Calculated properties

1. orthorhombic VAl2O5 (Cmcm), (011) face: r2SCAN surface energy σ 0.97 J/m2
2. ErMn6Ge6 (P6/mmm): r2SCAN calculated density 8.24 g/cm^3, E_compound − E_competing phases 17 meV per atom, DOS(EF) 0.24 per eV per atom
3. orthorhombic HfPS (Immm): HSE06 calculated density 7.61 g/cm^3, E_compound − E_competing phases -10 meV per atom
4. stannite ZnCu2GeS4: r2SCAN r2SCAN electronic dielectric constant 8.10 [lab value: ZnCu2GeS4 (phase not stated): electronic permittivity = 6.3 (Sellmeier extrapolation to infinite wavelength, spectroscopic ellipsometry)]
5. tetragonal ZnLi2SiTe4 (I-42m), carriers: electrons: HSE06 with spin-orbit coupling where it matters, over all directions average electron effective mass 0.29 mₑ
6. tetragonal Ga4MnZnSe8 (P-4): r²SCAN+rVV10 shear modulus μ 25 GPa, Young's modulus 63 GPa
7. ScTaRu2 (Fm-3m): r2SCAN calculated density 11.23 g/cm^3, E_compound − E_competing phases -58 meV per atom, cohesive energy per atom 6.80 eV/atom, DOS(EF) 0.10 per eV per atom
8. tetragonal TiHfBa2O6 (P4mm): HSE06 calculated smallest valence-to-conduction band separation at the same k-point 4.09 eV
9. rhombohedral WTl6O12 (R-3), (01-12) face: r²SCAN+rVV10 surface energy σ 0.90 J/m2
10. trigonal YbCa2O3 (P-3m1): r2SCAN bulk modulus B0 121 GPa
11. tetragonal ZnTi3O (P4/mbm): r2SCAN volume per atom 13.6 Å^3/atom
12. tetragonal HfCu4Te4 (I-42m): r2SCAN calculated electronic band gap 1.43 eV
13. orthorhombic W3Ta4Ti (Pmmm): r2SCAN bulk modulus B0 228 GPa
14. CdZn4Se4S (I-4): HSE06 calculated electronic band gap 2.26 eV
15. Ba3Co(CN)3 (P63/m): AMSET without the carriers' screening of phonons (r²SCAN's bands fitted to HSE06's, with spin-orbit coupling) fraction of hole scattering due to polar phonons in the pure crystal at 600 K 96 %, thermoelectric power factor (PF) anisotropy ratio, best/worst axis, with hole doping optimized for the best axis (AMSET, T = 600 K) 8.7, maximum p-type power factor along the best axis at 600 K from AMSET 11.7 μW/(cm K²), σ (p = 10¹⁹ cm⁻³, 600 K, AMSET) 3 S/cm, μp from AMSET at 600 K and 10¹⁹ holes/cm³ 2 cm2/V·s
16. Ta5Ge3 (I4/mcm), (001) surface: r2SCAN surface energy σ 2.04 J/m2
17. monoclinic RbSb5S8 (Cm): HSE06 with spin-orbit coupling where it matters, averaged at 300 K, over all directions direction-averaged hole mass from HSE06 1.23 mₑ
18. monoclinic InSbO4 (P21/c): r2SCAN shear modulus μ 91 GPa, Young's modulus 235 GPa
19. tetragonal Bi2CdSr (I4/mmm), (118) face: r2SCAN work function 3.53 eV
20. tetragonal CuLiO (I4/mmm), (110) face: r2SCAN surface energy σ 0.46 J/m2
21. cubic Ir3WTi4 (Im-3m), (211) face: r2SCAN surface energy σ 2.61 J/m2
22. triclinic W2CuGdO8 (P-1): r²SCAN+U Debye average elastic wave velocity (vm) 2.58 km s⁻¹, maximum speed of sound in any direction 4.91 km s⁻¹, minimum sound velocity over all directions 1.92 km s⁻¹, acoustic impedance Z (polycrystal) 35.4 MRayl, minimum lattice thermal conductivity at room temperature (Cahill model) 0.86 W/m-K
23. tetragonal ZnCd4Te5 (I-4), temperature: 300, mass of: Te, mass: 32.1: Boltzmann equation in r²SCAN, with Te's mass set to 32.1 Γ_4ph/Γ_total of heat-carrying phonons at room temperature (r2SCAN, BTE, mass of one element changed) 26.6 %, mean free path Λ50 at which the normalized cumulative κ_lat reaches 0.5 (r²SCAN BTE, one element's mass modified, T = 300 K) 281.1 nm, lattice thermal conductivity along the a axis at room temperature from the Boltzmann transport equation in r2SCAN with the atomic mass of one element changed 6.54 W/m-K, κL along b at room temperature (r2SCAN, phonon BTE, modified mass for one element) 6.54 W/m-K, κL along c at room temperature (r2SCAN BTE, mass of one atomic species changed) 5.96 W/m-K
24. cubic CoNb3 (Pm-3n), (321) face: r2SCAN work function 3.76 eV